Calculated properties

DFT-r2SCAN predicts that a sheet of Cu2TiTe3 has a DOS within ~0.4 eV of E_F of 0.252 states/eV per atom.
HSEsol predicts that a (101) film of CrAl4 (about 12 Å thick ({215} on the underlying tetragonal axes), with In for the outermost Al) (remark: doubtful) has a work function φ of 4.27 eV.
MACE-MPA-0 (machine-learned potential) predicts that a (10-11)-oriented Ca4Ga2Al surface (R-3m) (4.4 Å thin film) has a γ_surf of 0.56 J m⁻².
DFT-PBEsol gives a Hf-for-Y substitution in YNiAl5 (P4/mmm) (substitution level 1/4) a substitution energy of 0.28 eV.
DFT-r2SCAN predicts that a (001) film of NdTe (~10 Å thick, outermost Nd replaced by Y) has a DOS within ~0.2 eV of E_F of 1.065 states/eV per atom, a spin polarization around the Fermi energy of 63.94 % and a largest local spin magnetic moment μ_spin of 3.071 μ_B.
DFT-HSE06 predicts that a (11-20)-oriented CdZn4Se2Te3 surface (R3m) (8.4 Å thin film) has a mean nearest-neighbour (NN) spacing of 2.538 Å, a height difference between the highest and lowest nuclei in the film of 7.546 Å and a separation of the closest pair of atoms of 2.400 Å.
DFT-HSE06 predicts that a (10-10)-oriented MgAu4Zn2Al surface (R-3m) (5.2 Å thin film) has a computed E_gap of 0.00 eV.
DFT-HSE06 gives a Ge-for-In substitution in NbMn4In (F-43m) (substitution level 1/4) (remark: doubtful: it includes the strain energy of another functional's geometry) a substitution energy of 0.77 eV.
DFT-HSE06 gives a (1 0 0)-oriented Nb8Ir surface (I4/mmm) (14.5 Å thin film) a DOS within ~0.2 eV of E_F of 0.759 states/eV per atom.
MACE-MPA-0 (machine-learned potential) gives La2HfRuAs2O2 (P-4m2) a mean atomic volume of 19.0 Å^3/atom.
TASK gives a neutral native Ge interstitial in ScGe (Pnma) (supercell of 32 atoms) a DOS within ~0.4 eV of E_F of 0.423 states/eV per atom.
r2SCAN+rVV10 gives a (110) film of LaAlGe (~8 Å thick, outermost Al replaced by In) a work function φ of 3.72 eV.